First-principles data

Compound & Symmetry & System & Theory & Result \\
\hline
L12 Pt$_{3}$Co & - & j: 0.44, double counting: fixed, bands: pbesol, kelvin: 600 & PBEsol+DMFT at 600 K with J = 0.44 eV and a fixed double counting, paramagnetic & paramagnet's gap by DMFT 0.0 eV; mass enhancement by DMFT 1.77; electronic heat capacity coefficient γ by DMFT, per formula unit 45.2 mJ/(mol K²); paramagnet's largest lasting local moment along one axis by DMFT 1.04 μB; largest instantaneous local moment along one axis by DMFT 1.65 μB \\
RbCuO2 & Cmcm & - & DFT (r2SCAN) & density 3.86 g/cm³; energy above competing phases -75 meV/atom; cohesive energy 3.70 eV/atom \\
CaB$_{4}$O$_{6}$F$_{2}$ & P-1 & - & r2SCAN+rVV10 & bulk modulus 28 GPa \\
Au$_{5}$Cu$_{2}$(107) surface & I4/mmm & - & DFT (r2SCAN) & surface energy 1.01 J/m2 \\
YTlS$_{2}$ & R-3m & - & evGW0 from r2SCAN & least direct gap by evGW0 4.06 eV \\
Ti$_{4}$CoS$_{8}$ & C2/m & - & DFT (r2SCAN) & energy of formation -1.43 eV/atom \\
Ga8As7N & F-43m & - & DFT (r2SCAN) & net moment 0.00 μB/atom \\
Al$_{4}$Y$_{4}$O$_{11}$ & P1 & - & derived from r2SCAN and from diffusion Monte Carlo on cohesion (with LDA's fixed nodes) & cohesive energy per volume by diffusion Monte Carlo 0.637 eV/Å³ \\
ScLiSb & P4/nmm & - & DFT (r2SCAN) & largest atomic moment 0.20 μB; magnetisation 0.00 T; size of the spin polarisation at Fermi level 0.00 %; lead of parallel spins over the best other order -5 meV per magnetic atom \\
Ni$_{2}$PrCaO$_{6}$(121) surface & P2$_{1}$/m & - & DFT (r2SCAN) & work function 6.07 eV \\
CoNi$_{2}$Cs$_{2}$Se$_{4}$ & P-1 & - & hybrid DFT (HSE06) & largest atomic moment 1.18 μB; magnetisation 0.04 T \\
Pt$_{3}$Fe$_{13}$(010) surface & Amm2 & - & DFT (r2SCAN) & surface energy 2.31 J/m2 \\
BaP$_{2}$ & P2$_{1}$/c & - & DFT (r2SCAN) & bulk modulus 38 GPa \\
CuTl$_{2}$AsO$_{4}$ & P2$_{1}$ & - & r2SCAN+U & net moment 0.00 μB/atom \\
La3FeO6 & Cmc21 & - & r2SCAN+U & shear modulus 47 GPa; Young's modulus 125 GPa \\
W$_{3}$Ta & Immm & - & DFT (r2SCAN) & bulk modulus 290 GPa \\